Simulation summary

CW [No. 187], vacancy-assisted iron migration, occupying the W lattice site, associated with a missing W atom
functional: optB86b-vdW on r2SCAN geometries
remark: not checked against measurements
solute-vacancy binding energy (positive if they attract): 0.06 eV

CoSi [No. 198], migration of the nitrogen interstitial
functional: PBEsol on rescaled r2SCAN geometries
remark: not checked against measurements
migration barrier for diffusion in three dimensions (without zero-point energy): 0.86 eV
migration barrier for diffusion in three dimensions (with zero-point energy from r2SCAN): 0.81 eV